Computed values

| Crystal | Symmetry | Method | Bulk modulus [GPa] |
|---|---|---|---|
| GaLuO3 | Cmcm | SevenNet-0 (machine-learned potential) | 183 |
| LiNaBi2Te4 | P2/m | PET-MAD-S 1.6 (machine-learned potential) | 29 |